Relaxed structures from a DFT study of interstitial Be at the 30° Shockley partial in Si (Fd-3m)

They can include metastable forms and reference structures, such as a clean host or a free molecule. Learned potentials proposed many of the starting structures, and made any amorphous part.

The defect in the dipole's cell (BeSi576, charge +1), relaxed in r2SCAN:
577
Lattice="20.5541 -18.8822 0.9265 19.5229 18.8822 -0.7957 0 0 15.3992" pbc="T T T"
Si 11.991 9.033 -0.319
Si 27.573 9.813 -0.256
Si 16.497 5.891 -0.151
Si 25.386 6.669 -0.173
Si 25.364 9.018 -0.183
Si 14.231 9.814 -0.202
Si 14.255 12.183 -0.18
Si 16.549 3.534 -0.084
Si 23.23 3.528 -0.068
Si 23.175 5.882 -0.123
Si 18.723 6.668 -0.123
Si 18.705 9.025 -0.139
Si 20.929 9.807 -0.135
Si 20.939 12.164 -0.107
Si 23.158 12.949 -0.133
Si 16.498 12.955 -0.116
Si 23.196 15.306 -0.066
Si 21.021 2.741 -0.044
Si 16.556 15.316 -0.039
Si 18.798 16.107 -0.018
Si 12.379 -0.41 0.141
Si 18.92 -0.396 0.086
Si 14.55 0.39 0.07
Si 21.128 0.386 0.069
Si 12.422 -2.778 0.267
Si 25.758 -2.744 0.251
Si 28.09 -6.658 0.402
Si 10.289 -6.037 0.436
Si 10.284 -3.727 0.436
Si 30.333 -3.445 0.439
Si 30.325 -5.835 0.501
Si 8.051 -6.734 0.559
Si 5.878 -2.77 0.669
Si 32.609 -2.731 0.808
Si 5.958 -0.39 0.845
Si 3.794 0.412 0.939
Si 39.539 -0.407 1.076
Si 37.339 0.394 1.135
Si 32.875 -0.393 1.19
Si 4.066 2.767 1.163
Si 6.334 3.533 1.242
Si 6.378 5.898 1.32
Si 33.115 3.611 1.415
Si 33.136 5.948 1.475
Si 8.627 6.652 1.519
Si 30.907 2.876 1.587
Si 28.715 6.689 1.631
Si 28.695 9.036 1.644
Si 10.874 9.846 1.579
Si 9.188 -0.623 1.716
Si 10.95 2.696 1.68
Si 13.135 5.883 1.68
Si 26.509 5.892 1.741
Si 15.355 9.033 1.735
Si 24.254 9.798 1.75
Si 13.173 3.519 1.762
Si 26.556 3.539 1.786
Si 19.842 5.882 1.81
Si 15.365 6.67 1.758
Si 22.059 6.663 1.801
Si 22.037 9.017 1.786
Si 17.588 9.81 1.781
Si 24.255 12.148 1.774
Si 17.606 12.17 1.81
Si 19.836 12.953 1.826
Si 28.861 -0.374 1.9
Si 17.679 2.745 1.863
Si 24.357 2.742 1.856
Si 19.897 3.526 1.869
Si 19.889 15.311 1.899
Si 22.114 16.108 1.88
Si 15.596 -0.4 2.042
Si 22.288 -0.399 1.987
Si 11.246 0.37 2.038
Si 17.802 0.391 2.005
Si 24.501 0.389 1.956
Si 30.949 0.605 2.05
Si 17.959 -16.118 2.099
Si 20.186 -15.321 2.08
Si 20.18 -3.534 2.114
Si 15.725 -2.754 2.129
Si 22.399 -2.753 2.12
Si 20.239 -12.963 2.154
Si 15.824 -12.158 2.204
Si 22.47 -12.178 2.169
Si 15.824 -9.809 2.231
Si 22.488 -9.818 2.199
Si 18.039 -9.026 2.194
Si 24.72 -9.038 2.245
Si 18.017 -6.672 2.181
Si 24.711 -6.675 2.222
Si 13.571 -5.908 2.244
Si 20.235 -5.89 2.172
Si 13.527 -3.554 2.193
Si 26.906 -3.523 2.216
Si 26.942 -5.887 2.299
Si 9.171 -2.883 2.327
Si 29.13 -2.699 2.291
Si 29.2 -9.848 2.402
Si 11.389 -9.069 2.351
Si 11.375 -6.73 2.372
Si 31.446 -6.653 2.464
Si 6.943 -5.955 2.498
Si 6.962 -3.616 2.544
Si 33.694 -5.896 2.662
Si 33.735 -3.528 2.738
Si 7.259 0.369 2.695
Si 36.004 -2.767 2.818
Si 2.725 -0.406 2.854
Si 0.536 0.4 2.907
Si 36.242 -0.41 3.059
Si 34.052 0.396 3.113
Si 7.479 2.709 3.15
Si 34.176 2.769 3.305
Si 32.031 6.704 3.426
Si 9.748 3.437 3.536
Si 29.824 3.625 3.54
Si 9.753 5.828 3.477
Si 11.991 9.034 3.531
Si 29.809 5.959 3.566
Si 11.987 6.653 3.578
Si 14.229 9.818 3.648
Si 27.582 9.812 3.583
Si 14.317 2.738 3.728
Si 27.658 2.762 3.716
Si 16.493 5.886 3.699
Si 23.182 5.882 3.723
Si 18.72 6.666 3.726
Si 25.394 6.671 3.672
Si 18.705 9.024 3.709
Si 25.369 9.022 3.664
Si 20.929 9.807 3.713
Si 14.25 12.188 3.672
Si 20.945 12.166 3.74
Si 16.494 12.955 3.735
Si 23.167 12.951 3.713
Si 27.775 0.405 3.83
Si 21.027 2.742 3.801
Si 16.543 3.527 3.767
Si 23.236 3.527 3.776
Si 16.548 15.314 3.814
Si 23.217 15.31 3.778
Si 18.788 16.107 3.835
Si 18.955 -0.396 3.92
Si 25.581 -0.398 3.926
Si 14.439 0.387 3.949
Si 21.16 0.388 3.899
Si 21.278 -16.114 3.997
Si 16.87 -15.32 4.045
Si 23.519 -15.32 4.021
Si 19.056 -2.751 4.028
Si 12.226 -0.428 4.047
Si 16.913 -12.962 4.115
Si 23.578 -12.96 4.097
Si 19.134 -12.175 4.087
Si 19.145 -9.816 4.117
Si 21.37 -9.034 4.12
Si 21.352 -6.675 4.105
Si 16.902 -5.895 4.107
Si 23.579 -5.896 4.133
Si 16.848 -3.541 4.054
Si 23.529 -3.538 4.067
Si 12.416 -2.774 4.123
Si 25.752 -2.748 4.108
Si 25.819 -12.185 4.161
Si 12.507 -9.843 4.247
Si 25.844 -9.818 4.184
Si 14.713 -9.035 4.167
Si 14.692 -6.684 4.157
Be 30.931 0.684 4.235
Si 28.083 -9.037 4.3
Si 28.088 -6.658 4.253
Si 10.245 -5.915 4.292
Si 10.225 -3.554 4.299
Si 30.326 -3.446 4.291
Si 8.046 -6.724 4.405
Si 30.323 -5.836 4.351
Si 5.92 -2.79 4.51
Si 6.136 -0.428 4.633
Si 32.6 -2.727 4.66
Si 3.928 0.394 4.742
Si 39.504 -0.408 4.946
Si 32.881 -0.385 5.031
Si 37.314 0.397 5.012
Si 4.086 2.758 5.002
Si 6.348 3.523 5.075
Si 6.387 5.891 5.16
Si 33.133 3.603 5.27
Si 33.135 5.943 5.332
Si 8.632 6.65 5.364
Si 10.875 9.847 5.429
Si 10.922 2.683 5.545
Si 30.938 2.828 5.459
Si 13.126 5.872 5.532
Si 28.697 6.717 5.5
Si 28.688 9.055 5.498
Si 13.158 3.504 5.616
Si 26.543 3.543 5.641
Si 26.5 5.896 5.595
Si 15.359 6.663 5.607
Si 22.061 6.663 5.646
Si 15.354 9.027 5.582
Si 22.037 9.017 5.634
Si 17.588 9.806 5.63
Si 24.253 9.797 5.597
Si 24.25 12.146 5.627
Si 17.684 2.746 5.708
Si 24.344 2.744 5.71
Si 19.9 3.527 5.714
Si 19.844 5.882 5.657
Si 17.61 12.166 5.656
Si 19.84 12.952 5.672
Si 19.897 15.311 5.741
Si 22.124 16.109 5.72
Si 15.631 -0.4 5.847
Si 22.252 -0.402 5.85
Si 28.972 -0.343 5.773
Si 17.828 0.393 5.825
Si 24.451 0.39 5.828
Si 20.181 -15.318 5.933
Si 17.954 -16.117 5.955
Si 20.237 -12.96 6.006
Si 22.467 -12.173 6.021
Si 22.488 -9.813 6.049
Si 18.038 -9.029 6.046
Si 18.013 -6.674 6.035
Si 20.231 -5.893 6.024
Si 13.533 -3.556 6.041
Si 20.175 -3.537 5.966
Si 15.731 -2.754 5.97
Si 22.392 -2.756 5.972
Si 11.091 0.351 5.986
Si 15.824 -12.162 6.056
Si 15.822 -9.811 6.084
Si 24.722 -9.032 6.097
Si 24.715 -6.668 6.074
Si 13.576 -5.91 6.086
Si 26.915 -3.509 6.069
Si 11.389 -9.07 6.174
Si 11.379 -6.733 6.172
Si 26.949 -5.877 6.151
Si 29.149 -2.686 6.152
Si 29.202 -9.849 6.251
Si 31.445 -6.651 6.315
Si 9.145 -2.872 6.304
Si 6.936 -5.958 6.351
Si 6.944 -3.62 6.423
Si 31.079 0.604 6.384
Si 33.69 -5.887 6.514
Si 33.727 -3.515 6.598
Si 7.095 0.398 6.647
Si 35.999 -2.765 6.672
Si 2.782 -0.404 6.653
Si 0.588 0.399 6.718
Si 36.2 -0.406 6.925
Si 9.144 -0.62 6.959
Si 33.988 0.394 7.03
Si 7.45 2.727 7.02
Si 34.166 2.766 7.171
Si 9.746 5.833 7.331
Si 32.026 6.718 7.278
Si 9.734 3.445 7.392
Si 29.817 3.601 7.408
Si 29.811 5.947 7.404
Si 11.984 6.653 7.428
Si 11.992 9.033 7.379
Si 27.568 9.822 7.431
Si 16.498 5.89 7.547
Si 25.382 6.67 7.524
Si 25.362 9.02 7.514
Si 14.231 9.815 7.494
Si 14.257 12.184 7.513
Si 14.33 2.738 7.574
Si 27.644 2.764 7.569
Si 16.55 3.533 7.614
Si 23.226 3.53 7.628
Si 23.172 5.883 7.574
Si 18.724 6.668 7.575
Si 18.706 9.025 7.558
Si 20.93 9.806 7.562
Si 20.94 12.164 7.591
Si 23.159 12.949 7.564
Si 16.501 12.953 7.581
Si 23.196 15.307 7.631
Si 27.779 0.412 7.671
Si 21.018 2.741 7.653
Si 16.562 15.312 7.656
Si 18.804 16.106 7.679
Si 21.291 -16.115 7.839
Si 12.379 -0.41 7.84
Si 18.916 -0.397 7.78
Si 25.585 -0.399 7.756
Si 14.551 0.39 7.767
Si 21.123 0.386 7.759
Si 16.865 -15.325 7.903
Si 23.53 -15.322 7.86
Si 23.583 -12.962 7.941
Si 19.132 -12.177 7.939
Si 16.84 -3.537 7.905
Si 23.527 -3.539 7.916
Si 19.049 -2.751 7.88
Si 16.91 -12.965 7.968
Si 25.825 -12.191 8.006
Si 19.145 -9.819 7.967
Si 25.846 -9.822 8.031
Si 14.708 -9.033 8.018
Si 21.369 -9.034 7.971
Si 14.683 -6.683 8.01
Si 21.353 -6.676 7.955
Si 16.894 -5.892 7.958
Si 23.579 -5.896 7.983
Si 12.422 -2.778 7.965
Si 25.75 -2.748 7.958
Si 12.494 -9.819 8.097
Si 28.084 -9.038 8.149
Si 28.089 -6.658 8.104
Si 10.288 -6.035 8.134
Si 10.284 -3.726 8.134
Si 30.324 -5.834 8.204
Si 30.331 -3.443 8.151
Si 8.048 -6.727 8.251
Si 5.879 -2.77 8.367
Si 32.597 -2.705 8.525
Si 5.957 -0.39 8.543
Si 3.793 0.412 8.636
Si 39.565 -0.409 8.768
Si 37.376 0.395 8.825
Si 4.067 2.767 8.862
Si 6.334 3.533 8.941
Si 32.837 -0.363 8.971
Si 6.379 5.897 9.019
Si 33.115 3.599 9.129
Si 33.134 5.94 9.18
Si 8.627 6.651 9.218
Si 30.902 2.876 9.343
Si 28.689 6.738 9.327
Si 28.682 9.071 9.338
Si 10.876 9.843 9.278
Si 9.187 -0.622 9.415
Si 10.95 2.696 9.38
Si 13.135 5.882 9.379
Si 26.498 5.902 9.443
Si 15.356 9.032 9.432
Si 24.252 9.8 9.448
Si 13.174 3.519 9.461
Si 26.539 3.548 9.497
Si 19.84 5.883 9.509
Si 15.367 6.669 9.456
Si 22.058 6.665 9.499
Si 22.036 9.019 9.485
Si 17.589 9.809 9.48
Si 17.608 12.168 9.508
Si 24.254 12.15 9.473
Si 19.838 12.952 9.525
Si 28.833 -0.379 9.644
Si 17.678 2.746 9.562
Si 24.341 2.748 9.558
Si 19.895 3.527 9.567
Si 19.892 15.31 9.598
Si 22.116 16.107 9.579
Si 15.596 -0.398 9.741
Si 22.256 -0.401 9.687
Si 11.247 0.37 9.737
Si 17.802 0.392 9.702
Si 24.453 0.393 9.661
Si 17.972 -16.119 9.8
Si 20.194 -15.32 9.778
Si 20.176 -3.536 9.814
Si 15.726 -2.753 9.828
Si 22.392 -2.754 9.821
Si 20.243 -12.962 9.853
Si 15.821 -12.161 9.906
Si 22.472 -12.178 9.869
Si 15.822 -9.811 9.931
Si 22.488 -9.818 9.898
Si 18.038 -9.028 9.894
Si 24.72 -9.039 9.945
Si 18.015 -6.674 9.881
Si 24.709 -6.677 9.923
Si 13.571 -5.904 9.943
Si 20.232 -5.892 9.871
Si 13.527 -3.551 9.892
Si 26.9 -3.526 9.921
Si 26.94 -5.889 10.001
Si 9.17 -2.882 10.026
Si 29.124 -2.705 10.003
Si 30.898 0.615 9.959
Si 29.202 -9.849 10.102
Si 11.387 -9.063 10.05
Si 11.375 -6.725 10.071
Si 31.451 -6.656 10.161
Si 6.942 -5.954 10.195
Si 6.961 -3.616 10.243
Si 33.7 -5.899 10.356
Si 33.746 -3.533 10.43
Si 7.257 0.368 10.396
Si 36.017 -2.775 10.514
Si 2.73 -0.407 10.555
Si 0.543 0.4 10.608
Si 36.305 -0.423 10.739
Si 34.139 0.372 10.824
Si 7.478 2.708 10.85
Si 34.202 2.754 11.005
Si 32.029 6.715 11.123
Si 9.748 3.435 11.236
Si 29.794 3.718 11.238
Si 9.753 5.827 11.177
Si 29.788 6.027 11.248
Si 11.993 9.031 11.23
Si 11.988 6.651 11.277
Si 14.231 9.814 11.345
Si 27.576 9.824 11.287
Si 14.317 2.739 11.428
Si 27.655 2.769 11.416
Si 16.493 5.887 11.399
Si 23.177 5.886 11.424
Si 18.72 6.666 11.427
Si 25.387 6.678 11.374
Si 18.705 9.025 11.409
Si 25.365 9.028 11.365
Si 20.93 9.807 11.414
Si 14.255 12.182 11.366
Si 20.945 12.166 11.441
Si 16.497 12.952 11.435
Si 23.168 12.951 11.414
Si 27.7 0.401 11.541
Si 21.021 2.744 11.503
Si 16.543 3.528 11.467
Si 23.228 3.532 11.479
Si 16.554 15.311 11.513
Si 23.217 15.31 11.479
Si 18.793 16.105 11.535
Si 18.947 -0.395 11.623
Si 25.525 -0.398 11.618
Si 14.441 0.388 11.649
Si 21.147 0.39 11.605
Si 21.283 -16.114 11.697
Si 16.883 -15.317 11.743
Si 23.522 -15.32 11.721
Si 19.055 -2.75 11.729
Si 12.228 -0.426 11.747
Si 16.919 -12.96 11.813
Si 23.579 -12.96 11.797
Si 19.138 -12.173 11.786
Si 19.147 -9.815 11.816
Si 21.37 -9.034 11.82
Si 21.351 -6.676 11.805
Si 16.903 -5.893 11.807
Si 23.576 -5.898 11.833
Si 16.847 -3.539 11.753
Si 23.524 -3.541 11.767
Si 12.416 -2.772 11.823
Si 25.744 -2.746 11.808
Si 25.82 -12.185 11.861
Si 12.509 -9.835 11.945
Si 25.845 -9.818 11.883
Si 14.714 -9.03 11.865
Si 14.693 -6.68 11.856
Si 28.085 -9.038 11.999
Si 28.093 -6.658 11.951
Si 10.245 -5.912 11.992
Si 30.331 -5.839 12.048
Si 10.225 -3.552 11.999
Si 30.345 -3.451 11.987
Si 8.043 -6.715 12.107
Si 5.92 -2.792 12.212
Si 6.135 -0.43 12.335
Si 32.631 -2.733 12.352
Si 3.926 0.392 12.447
Si 30.936 0.615 12.417
Si 39.515 -0.41 12.65
Si 32.993 -0.403 12.711
Si 37.329 0.395 12.712
Si 4.086 2.757 12.704
Si 6.348 3.522 12.776
Si 33.137 3.611 12.948
Si 6.386 5.89 12.86
Si 33.142 5.948 13.024
Si 30.935 2.869 13.065
Si 8.632 6.648 13.063
Si 10.875 9.843 13.128
Si 10.922 2.683 13.245
Si 13.126 5.872 13.233
Si 28.691 6.734 13.203
Si 28.685 9.067 13.202
Si 13.158 3.504 13.316
Si 26.539 3.548 13.337
Si 26.498 5.901 13.294
Si 15.359 6.664 13.308
Si 22.061 6.664 13.35
Si 15.353 9.028 13.283
Si 22.036 9.017 13.336
Si 17.588 9.806 13.331
Si 24.252 9.798 13.301
Si 24.25 12.147 13.329
Si 28.99 -0.356 13.393
Si 17.683 2.747 13.41
Si 24.341 2.747 13.41
Si 19.899 3.528 13.418
Si 19.843 5.883 13.359
Si 17.609 12.167 13.358
Si 19.839 12.952 13.373
Si 19.896 15.311 13.444
Si 22.123 16.108 13.422
Si 15.631 -0.399 13.55
Si 17.827 0.394 13.53
Si 24.436 0.392 13.533
Si 20.186 -15.317 13.633
Si 22.242 -0.401 13.555
Si 17.961 -16.117 13.653
Si 20.239 -12.959 13.705
Si 22.468 -12.172 13.721
Si 22.489 -9.812 13.749
Si 18.04 -9.026 13.745
Si 18.014 -6.672 13.735
Si 20.231 -5.891 13.724
Si 13.533 -3.555 13.741
Si 20.174 -3.536 13.666
Si 15.731 -2.753 13.671
Si 22.39 -2.754 13.673
Si 11.091 0.351 13.687
Si 15.828 -12.155 13.75
Si 15.824 -9.806 13.781
Si 24.722 -9.032 13.796
Si 24.716 -6.669 13.772
Si 13.576 -5.908 13.786
Si 26.951 -5.877 13.847
Si 26.919 -3.509 13.764
Si 29.156 -2.688 13.834
Si 11.388 -9.066 13.873
Si 11.379 -6.73 13.871
Si 29.202 -9.851 13.95
Si 31.447 -6.657 14.014
Si 9.145 -2.873 14.005
Si 6.937 -5.96 14.058
Si 6.945 -3.622 14.126
Si 33.694 -5.904 14.211
Si 33.739 -3.54 14.289
Si 7.095 0.397 14.348
Si 36 -2.77 14.369
Si 2.778 -0.404 14.359
Si 0.581 0.398 14.429
Si 36.19 -0.407 14.614
Si 9.144 -0.62 14.659
Si 33.998 0.415 14.692
Si 7.45 2.727 14.72
Si 34.169 2.778 14.856
Si 29.843 3.576 15.047
Si 9.746 5.833 15.031
Si 32.03 6.719 14.968
Si 9.733 3.445 15.092
Si 29.824 5.924 15.079
Si 11.983 6.653 15.129
Si 27.663 2.765 15.249
Si 27.833 0.415 15.319
Si 14.329 2.738 15.275
Si 25.625 -0.394 15.428
Si 21.289 -16.115 15.542
Si 16.867 -15.318 15.595
Si 23.529 -15.323 15.561
Si 23.583 -12.963 15.641
Si 19.134 -12.174 15.638
Si 16.841 -3.536 15.606
Si 23.532 -3.535 15.613
Si 19.05 -2.75 15.581
Si 16.913 -12.96 15.664
Si 25.825 -12.192 15.706
Si 19.148 -9.816 15.666
Si 25.846 -9.822 15.73
Si 14.709 -9.033 15.716
Si 21.371 -9.032 15.67
Si 14.683 -6.682 15.709
Si 21.356 -6.674 15.654
Si 16.894 -5.891 15.658
Si 23.582 -5.893 15.681
Si 12.495 -9.818 15.794
Si 28.084 -9.039 15.847
